Q: What does r2SCAN give for lithium cerium nitride (Li2CeN2) (No. 164) (at T = 300 K)?
A: The median free path ℓ of the phonons that carry heat is 31 nm, the median group speed of heat-conducting phonon modes is 3.6 km/s and the τ_median of heat-conducting phonons is 8.6 ps.